{"compound": "olivine-type MgCaGeO4", "method": "Boltzmann equation in r2SCAN+rVV10", "fractional contribution of intermode tunnelling to κph at T = 300 K from the phonon Boltzmann equation in r2SCAN [%]": 4.96, "κL,max/κL,min at 300 K (r2SCAN, BTE)": 1.54, "lattice thermal conductivity along the least conductive direction at 300 K (BTE, r2SCAN) [W m⁻¹ K⁻¹]": 5.66, "average phonon linewidth-to-frequency ratio at 300 K from the Boltzmann transport equation with r2SCAN [%]": 1.51, "direction-averaged lattice contribution to the thermal conductivity at 300 K from Boltzmann transport theory at the r2SCAN level [W m⁻¹ K⁻¹]": 7.49}
{"compound": "Gd2O2Te", "space_group": "I4/mmm", "system": "gap: own, wavelength: 248, period: 100, width: 30, height: 150", "method": "r2SCAN, with independent particles", "n (film, λ = 248 nm)": 2.78, "thin-film extinction coefficient (k) at λ = 248 nm": 1.48}
{"compound": "CaThV2O8", "space_group": "I-4m2", "method": "Boltzmann equation in the hybrid HSE06", "coherence fraction κC/κL at 300 K (HSE06, BTE) [%]": 4.82, "max-to-min anisotropy ratio of the phonon thermal conductivity at 300 K from HSE06 BTE calculations": 1.28, "HSE06-BTE phonon thermal conductivity at 300 K, minimised over all directions [W m⁻¹ K⁻¹]": 5.45, "HSE06 mean relative line width of the phonon modes at 300 K from the Peierls-Boltzmann equation [%]": 2.18, "average lattice thermal conductivity at 300 K (HSE06) [W m⁻¹ K⁻¹]": 6}
{"compound": "CoZr2Se4", "space_group": "C2/m", "method": "r2SCAN meta-GGA", "G [GPa]": 44, "E [GPa]": 109}
{"compound": "β-Ge3N4", "method": "a photodiode's simulation (drift-diffusion, with HSE06's gap and AMSET on r2SCAN's bands)", "bandwidth × quantum efficiency [GHz]": 0.00, "QE at 355 nm [%]": 0.00}
{"compound": "Ga2SrO4", "space_group": "Pnma", "method": "r2SCAN meta-GGA", "density ρ [g/cm^3]": 6.28, "formation energy ΔEcp relative to the most competing phases [meV per atom]": 101, "E_coh per atom [eV per atom]": 5.05}
{"compound": "Cu5Ca", "space_group": "P6/mmm", "method": "r2SCAN meta-GGA", "net spin moment [μB per atom]": 0.0}
{"compound": "V4SrS8", "space_group": "R3m", "method": "r2SCAN meta-GGA", "density ρ [g/cm^3]": 3.50, "formation energy ΔEcp relative to the most competing phases [meV per atom]": 151, "E_coh per atom [eV per atom]": 4.58}